formula	system	theory	remark	result
RP-phase Sr₄Ti₃O₁₀	(001) film at 0% biaxial strain, space group Cmce, the ideal Ruddlesden-Popper cell's axes a ≤ b, single domain at 0 K and fixed strain	PBEsol	the same calculation in r2SCAN+rVV10 missed its lab check	mean static permittivity 497; static permittivity normal to the film 39.9; static permittivity along a 730; static permittivity along b 730; static permittivity along c 39.9
m-phase ZrO₂ (P21/c) with a germanium content of 6.25% of all cations	clamped to the polar phase's (001) plane at +3% biaxial strain, in its own lowest orientation, one quasi-random Zr30Ge2O64 cell	PBEsol	not checked against measurements	mean static permittivity (at fixed strain) 20.8; static permittivity normal to the film (at fixed strain, with its long axis in the film's plane and its twofold axis in the film's plane) 22.6; mean optical permittivity 5.25; lowest principal static permittivity (at fixed strain) 18.1; middle principal static permittivity (at fixed strain) 21.6; highest principal static permittivity (at fixed strain) 22.7
monoclinic Hf₀.₅Zr₀.₅O₂, space group P21/c, doped with barium (3.12% of cation sites) and containing 1.56% compensating oxygen vacancies	clamped to the polar phase's (111) plane at +3% biaxial strain, in its own lowest orientation, one quasi-random Zr16Hf15BaO63 cell	LDA	not checked against measurements	mean static permittivity (at fixed strain) 19.9; static permittivity normal to the film (at fixed strain, with its long axis at about 55° to the film's normal, its twofold axis at about 55° to the film's normal and the normal within its obtuse angle) 20.4; mean optical permittivity 5.26; lowest principal static permittivity (at fixed strain) 16.5; middle principal static permittivity (at fixed strain) 21.0; highest principal static permittivity (at fixed strain) 22.3
m-phase ZrO₂ (P21/c) with a cerium content of 12.5% of all cations	clamped to the polar phase's (001) plane at -2% biaxial strain, in its own lowest orientation, one quasi-random Zr28Ce4O64 cell	LDA	not checked against measurements; the monoclinic phase is strongly distorted	mean static permittivity (at fixed strain) 21.4; static permittivity normal to the film (at fixed strain, with its long axis along the film's normal and its twofold axis in the film's plane) 19.7; mean optical permittivity 5.59; lowest principal static permittivity (at fixed strain) 19.7; middle principal static permittivity (at fixed strain) 20.1; highest principal static permittivity (at fixed strain) 24.6